* copper monoxide, (101) film, thickness ~10 Å, S replacing the outermost O atoms: RPBE+D3 density of states within about 0.2 eV of the Fermi level 0.493 states/eV per atom
* AuAgSSe(11-20) surface (R3m), film thickness 8.0 Å: PW91 density of states within about 0.2 eV of the Fermi level 0.514 states/eV per atom
* Nb3B2(100) surface (P4/mbm), film thickness 6.2 Å: DFT (PBE) density of states within about 0.2 eV of the Fermi level 0.828 states/eV per atom
* Al5Ni(100) surface (C2/m), film thickness 20.0 Å: DFT-LDA density of states within about 0.2 eV of the Fermi level 0.378 states/eV per atom
* NbTaP2(100) surface (Imm2), film thickness 6.6 Å: DFT (PBE) density of states within about 0.2 eV of the Fermi level 0.641 states/eV per atom
* AuIn2, (110) film, about 9 Å thick: WC density of states within about 0.2 eV of the Fermi level 0.377 states/eV per atom
* tetragonal dimanganese arsenide(001) surface, film thickness 19.0 Å: DFT (PBEsol) density of states within about 0.2 eV of the Fermi level 0.917 states/eV per atom, spin polarisation near the Fermi level -42.18 %, largest spin moment on one atom 3.376 μB
* Co2FeMn(010) surface (Imm2), film thickness 8.0 Å: DFT (PBEsol) (remark: doubtful) density of states within about 0.2 eV of the Fermi level 0.967 states/eV per atom
* PdNiGeSi, (100) film, about 8 Å thick (on the ordered crystal's own axes), with Zr for the outermost Ge: DFT (PBE) density of states within about 0.2 eV of the Fermi level 0.308 states/eV per atom
* Ni2GeSi (P21/m), (010) surface, 8.4 Å film: PW91 density of states within about 0.2 eV of the Fermi level 0.393 states/eV per atom
* CsCl-type RuAl(110) surface, film thickness 4.2 Å: DFT (PBEsol) density of states within about 0.2 eV of the Fermi level 1.555 states/eV per atom
* NiRuSi4(101) surface (P4/mmm), film thickness 6.4 Å: DFT (PBEsol) density of states within about 0.2 eV of the Fermi level 0.410 states/eV per atom